LaIrGeN (P4/nmm) by DFT-PBEsol → DOS within ~0.2 eV of EF 0.361 states/eV per atom, Voigt–Reuss–Hill shear modulus 71.96 GPa, Hill-averaged Young's modulus 187.3 GPa, c11 220.5 GPa, c12 110.6 GPa, c13 115.4 GPa
WTiSiC3 (P3m1), (11-20) surface plane, film thickness 6.3 Å by DFT-r2SCAN → DOS within ~0.2 eV of EF 0.333 states/eV per atom
Mg8Bi (I4/mmm), (101) surface plane, film thickness 12.1 Å by DFT-r2SCAN → DOS within ~0.2 eV of EF 0.447 states/eV per atom
Ta7Ni6 (R-3m), (10-11) surface, 8.3 Å film by DFT-r2SCAN → DOS within ~0.2 eV of EF 1.019 states/eV per atom
Co3Si (Pmmn), (100) surface, 5.9 Å film by DFT-HSE06 → DOS within ~0.2 eV of EF 0.230 states/eV per atom, spin polarisation in the vicinity of the Fermi level 23.46 %, maximum atom-resolved spin moment 1.978 μ_B
BaScAu (P4/nmm), (100) surface plane, film thickness 12.0 Å by r2SCAN+D3(BJ)-ATM → DOS within ~0.2 eV of EF 1.336 states/eV per atom
Mg5Bi (R32), (10-10) surface plane, film thickness 9.6 Å by HSE03 → DOS within ~0.2 eV of EF 0.443 states/eV per atom
Nb2Co3Sn (P63/mmc), (10-10) surface plane, film thickness 12.9 Å by r2SCAN+rVV10 → DOS within ~0.2 eV of EF 1.183 states/eV per atom
Pt6Cu5Al (Cmmm), (010) surface, 5.9 Å film by DFT (LDA) → DOS within ~0.2 eV of EF 0.654 states/eV per atom
La2Fe2O3S2 (I4/mmm), (100) surface plane, film thickness 7.9 Å by DFT-PBEsol → DOS within ~0.2 eV of EF 0.417 states/eV per atom, spin polarisation in the vicinity of the Fermi level -73.14 %, maximum atom-resolved spin moment 2.972 μ_B
Au3In3Sn2 (Pmm2), (110) surface plane, film thickness 4.8 Å by DFT-r2SCAN → DOS within ~0.2 eV of EF 0.415 states/eV per atom
Au5CuBi4 (I4) by HISS → DOS within ~0.2 eV of EF 0.376 states/eV per atom
BaAgF6 (C2/m) by DFT-r2SCAN → DOS within ~0.2 eV of EF 0.386 states/eV per atom
CaRh2GaGe (P4/nmm), (100) surface plane, film thickness 8.3 Å by DFT-HSE06 → DOS within ~0.2 eV of EF 0.302 states/eV per atom
Mg4NbPd5 (P4/mmm), (101) surface plane, film thickness 8.7 Å by DFT-HSE06 → DOS within ~0.2 eV of EF 0.397 states/eV per atom
Ti4Ir3 (P-1), (010) surface plane, film thickness 11.5 Å by HISS → DOS within ~0.2 eV of EF 0.447 states/eV per atom
WIr2Ga, (110) thin film, thickness: approx. 10 Å by vdW-DF2 → DOS within ~0.2 eV of EF 0.665 states/eV per atom
PtTe5 (P2/m), (100) surface plane, film thickness 5.1 Å by HISS → DOS within ~0.2 eV of EF 0.453 states/eV per atom
TaW (Fd-3m), (311) surface, 7.7 Å film by r2SCAN+rVV10 → DOS within ~0.2 eV of EF 0.932 states/eV per atom
Sc2Al3Ge2, (100) thin film, thickness t ≈ 10 Å (ordered-cell indices) by DFT (LDA) → DOS within ~0.2 eV of EF 0.574 states/eV per atom
CaAuInGa (Cmc21) by MS1 → DOS within ~0.2 eV of EF 0.307 states/eV per atom
Sc6ZnSe5 (C2/m), (010) surface plane, film thickness 11.4 Å by DFT-PBEsol → DOS within ~0.2 eV of EF 0.527 states/eV per atom
Ba2Ca3Ag2 (C2/m) by r2SCAN+SOC → DOS within ~0.2 eV of EF 0.858 states/eV per atom
IrCo2NiGa4 (R-3m) by HSEsol → DOS within ~0.2 eV of EF 0.213 states/eV per atom, spin polarisation in the vicinity of the Fermi level 5.22 %, maximum atom-resolved spin moment 1.513 μ_B
Y4CoPd (C2/c), (001) surface plane, film thickness 10.2 Å by DFT-r2SCAN → DOS within ~0.2 eV of EF 1.008 states/eV per atom
SrY3In2 (Pmc21), (110) surface plane, film thickness 4.7 Å by optPBE-vdW → DOS within ~0.2 eV of EF 1.262 states/eV per atom
RuNi4Al5 (C2/m) by DFT-r2SCAN → DOS within ~0.2 eV of EF 0.470 states/eV per atom
indium bismuthide (P4/nmm), (101) surface plane, film thickness 6.9 Å by DFT-HSE06 (remark: doubtful) → DOS within ~0.2 eV of EF 0.138 states/eV per atom
La2ZnIn (P4/mmm), (110) surface plane, film thickness 5.3 Å by rev-vdW-DF2 (remark: doubtful: the cells may differ in a second way, such as a distortion that only some of them made, so their differences needn't come from the stated change) → DOS within ~0.2 eV of EF 1.252 states/eV per atom
MnPd4Al5 (P4/mmm), (110) surface, 4.3 Å film by DFT-PBEsol (remark: doubtful) → DOS within ~0.2 eV of EF 0.535 states/eV per atom, spin polarisation in the vicinity of the Fermi level 2.55 %
HfAu4Ga, (100) thin film, thickness ≈ 7 Å, indexed as {110} in the underlying tetragonal cell, Ni substituted for the outermost Au by DFT-r2SCAN (remark: doubtful) → DOS within ~0.2 eV of EF 0.663 states/eV per atom
PdNiCu2 (R-3m) by DFT-HSE06 → DOS within ~0.2 eV of EF 0.257 states/eV per atom, spin polarisation in the vicinity of the Fermi level -3.43 %, maximum atom-resolved spin moment 1.141 μ_B